Calculated properties

compound; system; method; remark; result
amorphous In-Zn oxide (In:Zn = 1:2); "Zn atom (bonded to 4 O; to 5 O without the defect; 1.80 Å from the defect) at an O vacancy (charge 0; the missing O was bonded to 1 In and 3 Zn; nearest metals Zn at 1.5 Å, Zn at 1.7 Å, Zn at 1.8 Å, In at 2.8 Å and In at 2.9 Å)"; DFT (r2SCAN); "such values missed their lab check; a learned potential made the glass"; "electric quadrupole interaction constant C_Q(⁶⁷Zn) -23.2 MHz; EFG tensor asymmetry 0.18"
amorphous indium gallium zinc oxide with an atomic ratio of In:Ga:Zn = 5:1:6; "Zn atom (bonded to 4 O; 3.80 Å from the defect) at interstitial H (charge -1; as a hydroxyl; nearest metals Zn at 2.4 Å, In at 2.4 Å, Zn at 2.4 Å, In at 2.5 Å and Zn at 2.9 Å)"; DFT (r2SCAN); "such values missed their lab check; a learned potential made the glass; the structure isn't a minimum in HSE06; it may ionize in a larger cell; metals trap two of the electrons, and in HSE06 such forms are almost never as stable as charge +1"; "electric quadrupole interaction constant C_Q(⁶⁷Zn) -22.8 MHz; EFG tensor asymmetry 0.60"
amorphous indium gallium zinc oxide with an atomic ratio of In:Ga:Zn = 2:1:3; "Zn atom (bonded to 3 O; to 5 O without the defect; 2.33 Å from the defect) at an O vacancy holding two H (charge +2; as one H on metal and a hydroxyl; the missing O was bonded to 1 Ga and 3 Zn; nearest metals Zn at 1.9 Å, Zn at 2.0 Å, Zn at 2.3 Å, Ga at 3.1 Å and Zn at 3.4 Å)"; LAK on r2SCAN geometries; "such values missed their lab check; a learned potential made the glass"; electric quadrupole interaction constant C_Q(⁶⁷Zn) 40.5 MHz
amorphous indium gallium zinc oxide with an atomic ratio of In:Ga:Zn = 1:1:4; "Zn atom (with a share of the trapped electrons; neighbours O at 1.95, 2.00 and 2.09 Å; nearest metal Zn at 2.59 Å; 4.69 Å from the defect) at interstitial H (charge -1; as a hydroxyl; nearest metals Zn at 2.3 Å, Zn at 2.5 Å, Zn at 2.5 Å, Zn at 2.6 Å and Ga at 2.9 Å)"; DFT (r2SCAN); "such values missed their lab check; a learned potential made the glass; it may ionize in a larger cell; metals trap two of the electrons, and in HSE06 such forms are almost never as stable as charge +1; includes a lasting rearrangement of the glass"; "electric quadrupole interaction constant C_Q(⁶⁷Zn) 19.8 MHz; EFG tensor asymmetry 0.86"
amorphous In-Ga-Zn oxide (In:Ga:Zn = 1:3:2); Zn atom (bonded to 5 O at 1.96 to 2.20 Å), defect-free, quenched sample 8; HSE06 on r2SCAN geometries; "such values missed their lab check; a learned potential made the glass"; electric quadrupole interaction constant C_Q(⁶⁷Zn) -5.6 MHz
amorphous ternary oxide containing gallium and zinc in a mole ratio of 1 to 2; "Zn atom (bonded to 4 O; 3.44 Å from the defect) at an O vacancy with one H 3.9 Å away (charge -1; as H on metal; the missing O was bonded to 1 Ga and 3 Zn; the metals nearest to the vacant site are Zn at 1.5 Å, Zn at 1.6 Å, Zn at 1.8 Å, Zn at 2.0 Å and Zn at 3.3 Å)"; LAK on r2SCAN geometries; "such values missed their lab check; a learned potential made the glass; metals trap two of the electrons, and in HSE06 such forms are almost never as stable as charge +1; the sign means little, as η is near 1"; electric quadrupole interaction constant C_Q(⁶⁷Zn) 9.9 MHz
amorphous Ga-Zn oxide (Ga:Zn = 1:5); "Zn atom (bonded to 4 O; 2.47 Å from the defect) at an O vacancy with one H 2.5 Å away (charge -1; as H on metal; the missing O was bonded to 1 Ga and 3 Zn; the metals nearest to the vacant site are Ga at 1.6 Å, Zn at 1.6 Å, Zn at 1.7 Å, Zn at 2.5 Å and Ga at 3.2 Å)"; HSE06 on r2SCAN geometries; "such values missed their lab check; a learned potential made the glass; metals trap two of the electrons, and in HSE06 such forms are almost never as stable as charge +1"; electric quadrupole interaction constant C_Q(⁶⁷Zn) 33.2 MHz
amorphous In-Ga-Zn oxide (In:Ga:Zn = 1:3:6); Zn atom (bonded to 4 O at 1.96 to 2.07 Å) (the lower in coupling of 2 such), defect-free, quenched sample 8; DFT (r2SCAN); "such values missed their lab check; a learned potential made the glass"; "electric quadrupole interaction constant C_Q(⁶⁷Zn) -15.1 MHz; EFG tensor asymmetry 0.80"